Simulation summary

According to rev-vdW-DF2, the reaction AlH(dmap)* → Al(dmap)* + H* on Al/Cu-terminated η2-CuAl(001) (axes b < c < a) (dmap: 1-dimethylamino-2-propoxide) (remark: this method puts whole depositions too far uphill) has a reaction energy E_rxn, non-interacting separate adsorbates of 0.29 eV.
According to HSE06, C on N's site next to a vacancy of B in BN in F-43m (charge 0, spin 1, about C3v symmetry, nucleus: B with 3 N at 1.55 to 1.59 Å and 1 C at 1.56 Å, 3.04 Å from the atom with the most spin, mean of 3 alike) (remark: in a test radical the isotropic part was over 25% off the all-electron value) has an isotropic hyperfine parameter a for ¹¹B of 1.56 MHz and a ¹¹B anisotropic hyperfine constant b (A∥ = a + 2b) of 0.55 MHz.
According to r2SCAN, the (H_{i}–O_{P}) defect complex in zinc-blende gallium monophosphide in #216 (charge 0, C3v symmetry, atom: the defect's O, with 1 H and 3 Ga as neighbours) (remark: the cell may be too small) has an on-site force constant along the stiffest axis (all other atoms fixed) of 10.7 eV/Å², a middle eigenvalue of the on-site force-constant matrix with all other atoms held fixed of 10.6 eV/Å² and an on-site force constant along the softest direction (all other atoms fixed) of 5.05 eV/Å².
According to optB88-vdW//rev-vdW-DF2, SiH3N(CH3)2 adsorbed on Si-terminated PtSi(011) (axes b < a < c) precovered with 5.1 F per nm² (A = 1.58 nm²) (remark: the same calculation in rev-vdW-DF2 missed its lab check on clean surfaces) has an adsorption energy (negative values indicate binding) of -0.78 eV and a change in adsorption energy relative to the clean surface (positive = weaker binding) of 0.65 eV.
According to r2SCAN, the (V_{N}–Al_{Ga}) defect complex in wurtzite gallium mononitride in #186 (spin magnetic moments of 1 and 0 μB in charge states +2 and +1, respectively) (remark: one charge is never the lowest (negative U); the pair isn't bound at some charges; one charge would lose its carrier to a band) has an offset ΔQ of the potential energy curve minima for charge states +2 and +1 of 3.21 amu^½ Å and a largest atomic displacement between the +2 and +1 charge states of 0.20 Å.
According to r2SCAN, a Mg_{Cu} center in cuprite (red copper oxide) (μ_tot(q = 0) = 1 μB, μ_tot(q = -1) = 0 μB, q = 0 in a metastable atomic configuration) (remark: one charge would lose its carrier to a band; such barriers missed their lab check, and real ones can be far lower) has a classical barrier to electron trapping by the defect in charge state 0, from configuration-coordinate curves of 0.08 eV, an activation barrier for capture of an electron at charge 0, Marcus model of 0.08 eV and an E_b (Marcus), hole capture, q = -1 of 2.09 eV.
At the r2SCAN-D4//ωB97X-D3(BJ) level, the gas-phase abstraction pathway from Al(CH3)3 + F to Al(CH2)(CH3)2 + HF shows an enthalpy change from reactants to products at 298 K of -161.2 kJ/mol.
According to r2SCAN, Cl diffusion along the coincidence interface of Mo(110) with Ru(0001) (matched at 15:16 surface cells, rotated by 24.7°, Ru strained by 3% and 0.9%) (remark: this method missed its lab check; an idealized interface) has an energy difference between substitutional Cl and the most stable state of Cl there of 0.00 eV, a ΔE(Cl_Mo–V_Mo) vs. the lowest-energy Cl configuration there of 1.22 eV and an excess energy of interstitial or interstitialcy Cl over the most favorable Cl state there of 1.60 eV.
At the ωB97X-D3(BJ) level, an intermediate of the gas-phase ligand exchange Mo((CH3)3CN)2(N(CH3)2)2 + AlH(CH3)2 → MoH((CH3)3CN)2(N(CH3)2) + Al(N(CH3)2)(CH3)2 (singlet, with both the reactant and the product bonds) shows an entropy with respect to the infinitely separated reactants (298 K, 1 bar) of -218.1 J/(mol K), a bond length d_Mo–Al of the additional bond between the two reacting species of 2.89 Å, a Mo–Al Mayer BO (additional inter-reactant bond) of 0.15 and a Hirshfeld group charge Q of the atoms originating from the first reactant of 0.14 e.
At the RPBE level, diffusion of the pair of substitutional Cl and a vacancy on Cu sites along the Σ5 (310)[001] symmetric tilt grain boundary in θ-CuAl2 (remark: not checked against measurements; the defect's lowest form includes an antisite, and might come apart) shows a defect segregation energy with respect to bulk CuAl2 (negative = bound) of -0.80 eV.
At the HSE06 ΔSCF on r2SCAN geometries level, an O atom (neighbours Ga at 1.86 Å (which has 4 O), Ga at 1.91 Å (5 O), In at 2.14 Å (6 O); 3.73 Å from the defect) at an O vacancy (charge +2; the missing O was bonded to 1 In and 2 Ga; nearest metals Ga at 2.5 Å, In at 2.7 Å, In at 3.4 Å, Ga at 3.6 Å and Ga at 3.7 Å) in amorphous In-Ga-O with In:Ga = 1:5 (remark: not checked against measurements; a learned potential made the glass; includes a lasting rearrangement of the glass; without the cell's charged background, about 0.2 eV higher per unit of positive charge) shows an O 1s chemical shift in binding energy, referenced to the average of all O sites in the defect-free film of -0.44 eV.
At the r2SCAN level, an O atom (bonded to 4 Zn; 3.69 Å from the defect) at an O vacancy holding two H (charge 0; as two H on metals; the missing O was bonded to 2 Ga and 1 Zn; nearest metals Ga at 1.8 Å, Ga at 1.9 Å, Zn at 2.5 Å, Ga at 2.6 Å and Zn at 3.2 Å) in amorphous In-Ga-Zn oxide (In:Ga:Zn = 1:3:6) (remark: such values missed their lab check; a learned potential made the glass) shows a ¹⁷O quadrupole coupling constant (C_Q) of 1.29 MHz and a quadrupolar asymmetry of 0.71.
According to PBEsol ΔSCF on HSE06 geometries, an O atom (bonded to 3 Hf at 2.01 to 2.07 Å; 2.1 Å from the defect's centre; 3.0 Å into the amorphous HfO2 from the interface) at interstitial H (charge -1; 2.9 Å into the amorphous HfO2 from the interface) in a stack of amorphous SiO2 capped with amorphous HfO2 (remark: atoms' shifts narrowly missed their lab check; one small model of the interface; includes a wider rearrangement of the stack) has an O 1s XPS peak shift toward higher binding energy from the average position inside the amorphous HfO2 before the defect is introduced of -0.49 eV, an initial-state part of ΔE_B(O 1s) w.r.t. the mean E_B of interior sites in amorphous HfO2 with the defect absent of -0.57 eV and an O 1s final-state shift, referenced to the mean peak position in the interior of the pristine amorphous HfO2 of 0.08 eV.
According to r2SCAN molecular dynamics, the recoil ejection of SiHCl from the surface of H-terminated Si(100)-(2×1) (one H per dimer atom) after addition of 2.5 HCl per nm² (recoil: 7.115 eV to whole SiHCl, direction: outward normal, Si-Si bonds to surface: 2, depth of group's Si below highest atom: 3.12 Å, cell: 1.18 nm², temperature: 0 K, one trajectory) has a restoring force on SiHCl at 191.17 fs of 0.05 eV/Å.
At the CCSD(T)//ωB97X-D3(BJ) level, gaseous TiCl4(NH3) (name: amminetetrachlorotitanium) (remark: not checked against measurements; a large triples correction) shows a vertical electron affinity EA_v of 2.03 eV, an EA_ad of 2.52 eV and a vertical detachment energy of the anion of 2.94 eV.
According to r2SCAN+rVV10, P42/nmc-phase Hf0.5Zr0.5O2 whose cation sites are 6.25% Al and whose anion sites are 3.12% Cl (unstressed, disorder represented by a single Hf15Zr15Al2O62Cl2 quasirandom cell) (remark: the tetragonal cell is distorted, and is tetragonal only on average) has a crystallographic density of 7.891 g cm⁻³.
According to r2SCAN, monolayer PbSnSeTe in the SnS structure (Sn, Te above, Pb, Se below) (with no polar displacement, on the polar form's lattice) (remark: not checked against measurements) has a relative energy E_rel with the polar configuration as reference of 12.24 meV per 4-atom cell.
At the PBEsol (partly with r2SCAN force constants) + T-matrix and Boltzmann transport level, a Si_{Te} center in zinc telluride (ZnTe) in #216 (BTE-RTA, T = 300 K, q = -2, n_def = 1e20 cm⁻³, carrier-phonon scattering not included) (remark: the same calculation in r2SCAN missed its lab check on dopants that give free carriers; the defect's scattering is probably a little low; the change in the bonds probably reaches beyond the atoms calculated) shows a phonon frequency at 50% thermal conductivity accumulation of 0.88 THz and a cutoff phonon mean free path for 50% accumulation of κ_lat of 510 nm.
At the rev-vdW-DF2 level, 4% biaxially tensile-strained free-standing ML 2H-WSe2 containing one P_Se defect (remark: not checked against measurements) shows a formation energy when neutral (from black P and solid Se) of 1.27 eV.
At the PBE0-D3(BJ)//ωB97X-D3(BJ) level, the gas-phase dissociative ionization e⁻ + Ni(allyl)(hfac) → Ni(allyl)⁺ + hfac + 2 e⁻ (hfac: hexafluoroacetylacetonato) (remark: not checked against measurements) shows a minimum energy thermochemically required for the reaction at 0 K of 11.59 eV.
According to PW6B95-D3(BJ)//ωB97X-D3(BJ), an intermediate of the gas-phase ligand exchange Ga(C2H5)3 + In(CH3)3 → Ga(C2H5)2(CH3) + In(C2H5)(CH3)2 (singlet, with both the old and the new bonds, off the path) (remark: not checked against measurements) has an enthalpy relative to the separated reactants at 298 K of -31.1 kJ/mol.
According to PBEsol on rescaled r2SCAN geometries, an I_{i} center in titanium disilicide (TiSi2) in #63 (most stable configuration, I on the site of a displaced Si atom, 6 Ti and 9 Si neighboring I, host Si left off lattice positions, relative to I2 gas) (remark: not checked against measurements; the lowest interstitial has a host atom off its site, which may take a high barrier to reach; the small cell strains the interstitial, raising its energy) has a dissolution energy neglecting zero-point vibrations of 8.30 eV and a zero-point-corrected dissolution energy (zero-point term from r²SCAN) of 8.32 eV.
At the RPBE//r2SCAN+rVV10 level, the reaction HfBr4* → HfBr4(g) at the added Hf atom (originally bonded to 6 F) on HfF4(100) with one added HfF4 unit (1.52 nm² cell) (remark: not checked against measurements; a state may be metastable) shows a desorption energy of the etching product of -0.36 eV.
At the HISS level, a V_O–2H complex near the Al2O3/Ge(001) interface (d = 0.4 Å from interface 1 (upper Ge(001)/a-Al2O3 interface) into amorphous Al2O3) (remark: one site in one model; the passivant doesn't stay bonded at the defect; includes a wider rearrangement of the stack; its rebonding leaves an atom further out short of a bond; the same calculation in HSE06 missed its lab check) shows a Fermi energy relative to the Ge VBM at which charge states +2 and 0 are equally stable of 0.31 eV.
According to r2SCAN, vacancy-mediated migration of Na in niobium subnitride (Nb2N) in #162 (occupying the Nb lattice site, associated with a missing Nb atom) has a sodium Bader net charge in the minimum-energy state of 0.78 e, a m_Na, lowest-energy state of 0 μB, a relaxation volume Ω_rel of the lowest-energy state of -3.0 Å³ and a shortest Na–N interatomic distance in the most stable configuration of 2.24 Å.
At the BEEF-vdW on rev-vdW-DF2 geometries level, an ordered monolayer of the thiol C12H23F3S (R-SH → RS* + ½ H2, R = 12,12,12-trifluorododecyl) on bare Ir(111) substrate (remark: not checked against measurements; a thicker slab probably binds a little more strongly; a small difference, which magnifies errors) shows a grafting energy per additional molecule between grafting densities of 3.14 and 3.93 nm⁻² (negative = favourable) of -2.4 eV and a grafting energy per additional molecule between grafting densities of 3.93 and 4.49 nm⁻² (negative = favourable) of -1.2 eV.
At the PBEsol level, Ru/Ag(111) (single adatom, 1.5% biaxial tensile strain) (remark: not checked against measurements) shows a hopping barrier along the easiest diffusion direction of 0.036 eV.
At the r2SCAN+rVV10//rev-vdW-DF2 level, Ru(C6H6)(chd) adsorbed on Al-terminated RuAl(100) precovered with 1.2 chd per nm² (1.61 nm² cell, chd: 1,3-cyclohexadiene) (remark: the same calculation in rev-vdW-DF2 missed its lab check on clean surfaces) shows an adsorption energy (negative values indicate binding) of -0.84 eV and a change in adsorption energy relative to the clean surface (positive = weaker binding) of -0.16 eV.
According to LAK on r2SCAN geometries, Si3Ge (P-4m2) with N on 2.08% of the Ge sites (2.5×10²⁰ cm⁻³) (ordered alloy, periodic array of neutral dopants, at the undoped r2SCAN lattice, site symmetry m, no spin-orbit coupling) (remark: not checked against measurements; another form is close in energy, and other methods may prefer it) has a doping-induced shift of the lowest level of the split conduction band edge (minority spin) of -0.086 eV, a spectral weight w of the lowest-lying sublevel of the minority-spin conduction-band edge of 61 %, a change in energy with doping of the next-to-lowest level split from the bottom of the conduction band, for minority spin of 0.102 eV and a spectral weight of the 2nd-lowest sublevel of the split CB edge for minority spin of 32 %.
According to LAK on r2SCAN geometries, a Ga atom (bonded to 4 O; to 5 O without the defect; 2.86 Å from the defect) at interstitial H (charge -1; as H on metal; nearest metals Ga at 1.5 Å, Ga at 2.6 Å, Ga at 2.9 Å, In at 2.9 Å and Ga at 3.0 Å) in amorphous In-Ga-O with In:Ga = 1:1 (remark: such values missed their lab check; a learned potential made the glass; usually not the lowest form at this charge; includes a lasting rearrangement of the glass) has a ⁷¹Ga quadrupole coupling constant (C_Q) of 14.4 MHz.
At the r2SCAN level, one Ge interstitial in phosphorus-doped silica glass with one P per eight Si (q = 0, ensemble mean over amorphous models, lowest-energy site in each) (remark: not checked against measurements; the glass is a bond-switching model) shows a solution energy with respect to elemental bulk Ge of 1.66 eV and a formation energy with μ_Ge set to the energy of an isolated Ge atom of -2.22 eV.
At the HSE06 level, the (P_{Si}–Al_{Si}) defect complex in sinoite (disilicon dinitride oxide) (charge +1, spin 1/2, about C1 symmetry, nucleus: O with 2 Si at 1.61 to 1.64 Å, 2.65 Å from the atom with the most spin) shows a ¹⁷O principal hyperfine coupling constant (smallest in magnitude) of -5.98 MHz, an oxygen-17 hyperfine interaction tensor eigenvalue with the middle absolute value of -6.02 MHz, a principal component of A(¹⁷O) with the largest absolute value of -20.1 MHz and a core-polarization contribution to the ¹⁷O isotropic hyperfine coupling constant of 3.56 MHz.